Calculated properties

Q: What does DFT (r2SCAN) give for SnSi3C2Ge2 (Fmm2)?
A: The cell volume per atom is 16.4 Å^3/atom.

Q: What does hybrid DFT (HSE06) give for VNbO$_4$ (Cmm2)?
A: The largest on-site spin moment is 1.561 μ_B.

Q: What does hybrid DFT (HSE06) give for Pb substituting for Tl (Pb$_{Tl}$) in KTlSe$_2$ (I4/mcm) (1 in 8)?
A: The calculated max. energy gap near E$_F$ is 0.997 eV and the calculated energy gap between occupied and unoccupied states is 0.000 eV.

Task: estimate the HISS result for Sc$_4$Ga$_3$Ge (Pmm2).
Answer: average DOS within approximately ±0.4 eV of the Fermi level 0.513 states/eV per atom

Task: estimate the LAK result for Fe substituting for Co (Fe$_{Co}$) in TiCo$_2$P$_2$ (P$\bar{3}$m1) (8.33% Fe).
Answer: average DOS within approximately ±0.4 eV of the Fermi level 0.685 states/eV per atom

Q: What does hybrid DFT (HSE06) give for the (001) surface plane of ullmannite-type IrSbS (6.0 Å film)?
A: The E$_{vac}$ − E$_{VBM}$ is 5.29 eV.

Q: What does r²SCAN+rVV10 give for a sheet of CoC4N2H4Cl2 (remark: doubtful: the run may have ended in a false, metastable or unconverged electronic or spin state)?
A: The E$_{vac}$ − E$_{VBM}$ is 4.88 eV.

Task: estimate the MS-PBEl result for Zn substituting for In (Zn$_{In}$) in Sc$_3$PtAu$_2$In$_3$ (P31m) (1 in 9).
Answer: average DOS within approximately ±0.4 eV of the Fermi level 0.488 states/eV per atom

Q: What does HISS give for the (110) surface plane of ScHfZn$_2$ (Fm$\bar{3}$m) (6.9 Å film)?
A: The E$_{vac}$ − E$_F$ is 4.27 eV.

Task: estimate the rSCAN result for Sc4AlInSi4 (P4/m).
Answer: average DOS within approximately ±0.4 eV of the Fermi level 0.370 states/eV per atom

Q: What does M06-SX give for CdHg$_3$Zn$_6$S$_{10}$ (Pm) (remark: doubtful: it includes the strain energy of another functional's geometry)?
A: The E$_{mix}$ (ref. Hg$_2$Zn$_3$S$_5$ and Cd$_2$Zn$_3$S$_5$, both R3m) is -0.344 meV atom⁻¹.

Task: estimate the BEEF-vdW result for the (100) surface plane of AuAg$_4$In (Cmmm) (6.1 Å film).
Answer: E$_{vac}$ − E$_F$ 4.51 eV